First-principles data

| Compound | Method | Energy above the ground-state hull [meV/atom] | Mass density [g/cm³] | experiment |
|---|---|---|---|---|
| laihunite (Fe3Si2O8) | r2SCAN+U | 44 | 4.08 | density = 4.11 g/cm³ (laihunite, calculated from X-ray cell) |